First-principles data

HfO2 in Pca21, N on O's site next to Si on Hf's site, charge -1, at a 4-fold site of O, C1 symmetry by HSE06 at r2SCAN's lattice (remark: the structure may be metastable in r2SCAN) -> average distance between the defect Si atom and 3 neighboring O atoms 1.681 Å, nitrogen–silicon bond distance in the defect center 1.756 Å
O/Ir(111) at θ = 1/4 ML, fcc hollow sites, (2×2), band of the C-H stretch of CH bonded to two C and Pt (3 modes per cell) at the reacting site after the step Pt(MeCp)Me3 → C9H15Pt* + H* (Pt(MeCp)Me3 dissociates at a C-H bond of the ring's methyl), 1.0 nm² supercell by rev-vdW-DF2 (remark: such values missed their lab check in r2SCAN+rVV10; the product may have lower forms) -> intensity-weighted centroid of the harmonic frequencies 3138 1/cm
amorphous ZrF4, reaction Zr(C2H5)4* → Zr vacancy + Zr(C2H5)4(g) at a top Zr atom (originally bonded to 6 F), surface unit cell of 1.39 nm² by r2SCAN+rVV10 (remark: not checked against measurements; one site of one small amorphous model) -> energy to desorb the etch product 2.40 eV
amorphous phase of In-Ga-Zn-O with 3:2:1 cation stoichiometry, O atom (of a hydroxyl; neighbours In at 2.21 Å (which has 6 O), In at 2.22 Å (5 O), In at 2.55 Å (4 O); H at 0.969 Å; 0.97 Å from the defect) at interstitial H (charge -1; as a hydroxyl; nearest metals In at 2.6 Å, Ga at 2.6 Å, In at 2.6 Å, In at 2.6 Å and Ga at 2.9 Å) by r2SCAN ΔSCF (remark: a learned potential made the glass; it may ionize in a larger cell; metals trap two of the electrons, and in HSE06 such forms are almost never as stable as charge +1; without the cell's charged background, about 0.2 eV higher per unit of positive charge) -> O 1s binding energy relative to the average for oxygen in the defect-free film 0.92 eV